Li4MgTeO6 (C2) / r2SCAN shifted to the HSE06 gap / direct optical absorption onset E_onset at 1 μm⁻¹: 5.70 eV / calculated absorption onset relative to the band gap: 0.31 eV / direct optical absorption onset E_onset at 10 μm⁻¹: 6.08 eV / direct contribution to the absorption coefficient at 589 nm: 0.00 per μm / limiting efficiency of a 0.5-micrometre-thick solar cell based on the direct absorption spectrum: 0.0 %
In14BiSb (Amm2) / DFT (r2SCAN) / minimum In–In interatomic distance: 3.03 Å / nearest-neighbour In–Sb distance: 3.06 Å / nearest-neighbour In–Bi distance: 3.14 Å
CsLiCu2Cl4 (I222) / r2SCAN+rVV10 / hole effective mass along b: 1.6 m_e / hole effective mass along [001]: 1.7 m_e / m_h* (∥ a): 2.7 m_e
Hf4GaC2Bi (P-6m2) / DFT (r2SCAN) / Bader partial charge averaged over Hf sites: 1.65 e / Bader partial charge averaged over Ga sites: -1.10 e / Bader partial charge averaged over C sites: -2.29 e / Bader partial charge averaged over Bi sites: -0.91 e
Y5Ru4In (P4/mmm) / DFT (r2SCAN) / mean Bader atomic volume of yttrium: 15.1 Å³ / mean Bader atomic volume of ruthenium: 25.7 Å³ / mean Bader atomic volume of indium: 31.8 Å³
Zr6AuSb2 (P-62m) / DFT (r2SCAN) (remark: metallic, and in good metals electrons carry most of the heat) / bulk modulus divided by modulus of rigidity: 1.95 / longitudinal sound velocity v_L: 5.01 km s⁻¹ / speed of sound (transverse waves): 2.77 km s⁻¹ / mean sound speed: 3.08 km s⁻¹ / Debye temperature (Θ_D): 326 K / κ_L,min: 0.74 W/mK
Mn2PtAuSb2 (R3m) / DFT (r2SCAN) / magnetic moment at the Pt site: 0.16 μ_B / magnetic moment at the Au site: 0.09 μ_B
Sc3Ni2PdSn3 (P-62m) / DFT (r2SCAN) / Sc 3d electron count per atom (filled states): 1.9 / occupied Sc 3d band center relative to the Fermi level: -2.13 eV / Ni 3d electron count per atom (filled states): 8.9 / occupied Ni 3d band center relative to the Fermi level: -1.94 eV / Pd 4d electron count per atom (filled states): 9.3 / occupied Pd 4d band center relative to the Fermi level: -4.23 eV
Ta5Ni4As4 (I4/m) / DFT (r2SCAN) / volume-specific absorption cross-section σ_abs/V of a small sphere in H₂O (400–700 nm): 12 μm²/μm³ / volume-specific absorption cross-section σ_abs/V of a small sphere in H₂O (700–1350 nm): 4.4 μm²/μm³
K2UBr4Cl2 (C2/m) / r2SCAN+U / electron effective mass: 13.00 m_e
HfZrTiNi2Pd2As4 (Pm) / DFT (r2SCAN) / volume per atom: 16.6 Å³ per atom
La2PdAu3Si4 (P-4m2) / DFT (r2SCAN) / La 5d electron count per atom (filled states): 2.3 / occupied La 5d band center relative to the Fermi level: -2.81 eV / La 4f electron count per atom (filled states): 0.2 / occupied La 4f band center relative to the Fermi level: -2.09 eV / Pd 4d electron count per atom (filled states): 9.3 / occupied Pd 4d band center relative to the Fermi level: -3.48 eV
ZnBeO2 (I-42d) / DFT (r2SCAN) / electron effective mass: 0.39 m_e
Ba3RhZn (Pmmn) / r2SCAN+rVV10 / volume-specific absorption cross-section σ_abs/V of a small sphere in H₂O (400–700 nm): 25 μm²/μm³ / volume-specific absorption cross-section σ_abs/V of a small sphere in H₂O (700–1350 nm): 7.2 μm²/μm³
CuHgMnSnSe4 (I-4) / r2SCAN+rVV10 / electron DOS mass m_de: 2.2 m_e / N_c at 300 K: 8.4e+19 per cm³ / energy offset of the next same-spin conduction band: 0.77 eV / effective hole mass: 0.57 m_e / m*_DOS,h: 2.0 m_e / effective DOS N_v (T = 300 K): 6.9e+19 per cm³
YNiIr2B (P4/mmm) / DFT (r2SCAN) / ΔH_f: -0.66 eV/atom
Y6GaS5 (C2/m) / DFT (r2SCAN) / ΔH_f: -2.04 eV/atom
Nd2Fe2Si2C (C2/m) / DFT (r2SCAN) / Nd 5d electron count per atom (filled states): 2.2 / Fe 3d electron count per atom (filled states): 6.8 / occupied Fe 3d band center relative to the Fermi level: -2.43 eV / Si 3p electron count per atom (filled states): 3.0 / occupied Si 3p band center relative to the Fermi level: -2.83 eV / C 2p electron count per atom (filled states): 3.2
Ti2Ag (I4/mmm) / DFT (r2SCAN) / interband part of Im ε(ω) at a photon energy of 0.5 eV: 21 / interband part of Im ε(ω) at a photon energy of 0.75 eV: 39 / interband part of Im ε(ω) at a photon energy of 1 eV: 34 / interband part of Im ε(ω) at a photon energy of 1.25 eV: 31 / interband part of Im ε(ω) at a photon energy of 1.5 eV: 33 / interband part of Im ε(ω) at a photon energy of 2 eV: 28
MgZnMn4S8 (I-4m2) / DFT (r2SCAN) / plasma energy: 1.76 eV / Fermi velocity v_F (rms): 2.84 ×10⁵ m/s / product of resistivity and mean free path: 48.4 ×10⁻¹⁶ Ω m² / smallest intraband plasma frequency: 1.70 eV / largest principal value of ω_p: 1.80 eV / resistivity scaling figure of merit ρλ for the best axis: 44.7 ×10⁻¹⁶ Ω m²
IrZnGe (P4/nmm) / DFT (r2SCAN) / plasma energy: 4.87 eV / Fermi velocity v_F (rms): 6.91 ×10⁵ m/s / product of resistivity and mean free path: 14.8 ×10⁻¹⁶ Ω m² / smallest intraband plasma frequency: 4.28 eV / largest principal value of ω_p: 5.14 eV / resistivity scaling figure of merit ρλ for the best axis: 13.6 ×10⁻¹⁶ Ω m²
CsNa5Se3 (Cmcm) / r2SCAN+rVV10 shifted to the HSE06 gap / refractive index n along [100] at λ = 589 nm: 2.07 / refractive index along the b axis at 589 nm: 2.07 / c-axis refractive index at 589 nm: 2.10
C10H11CoNO8 (P21) / r2SCAN+rVV10 / K_0: 30 GPa
La2Co2AlC (Immm) / DFT (r2SCAN) / maximum integrated spin magnetization within an atomic sphere: 0.72 μ_B
MgPt6Ga8 (R-3) / DFT (r2SCAN) / lightness in the CIE L*a*b* color space: 74 / CIELAB a*: -2 / CIE 1976 b* coordinate: -5 / C* (CIELAB color): 5
ordered CdSe0.25S0.75 (R3m) / r2SCAN+rVV10 / electron effective mass: 0.15 m_e
BaPd3In (Imma) / DFT (r2SCAN) / abs(C_Q) for In: 432 MHz / highest pure quadrupole resonance frequency of indium: 71.9 MHz
YbRh2 (Fd-3m) / DFT (r2SCAN) / lightness in the CIE L*a*b* color space: 86 / CIELAB a*: 0.00 / CIE 1976 b* coordinate: 10 / C* (CIELAB color): 10
C12H10CrO6 (P2_1) / r2SCAN+rVV10 / E_hull: 366 meV per atom / E_coh per atom: 5.08 eV/atom / volumetric mass density: 1.69 g/cm3
LaPdIn5 (P4/mmm) / DFT (r2SCAN) / La 5d electron count per atom (filled states): 2.5 / occupied La 5d band center relative to the Fermi level: -2.48 eV / La 4f electron count per atom (filled states): 0.2 / occupied La 4f band center relative to the Fermi level: -1.15 eV / Pd 4d electron count per atom (filled states): 9.3 / occupied Pd 4d band center relative to the Fermi level: -3.60 eV
Ga3AsTe2Se (Cm) / r2SCAN + spin-orbit coupling / valence-band spin-splitting energy: 7 meV / valence-band linear Rashba/Dresselhaus spin-splitting coefficient: 0.44 eV Å / conduction-band spin splitting Δ_c: 14 meV / spin-splitting parameter α of the conduction band: 0.76 eV Å
La6Au3N2 (I4/mmm) / DFT (r2SCAN) / total DOS at the Fermi energy calculated with SOC: 1.09 per eV per atom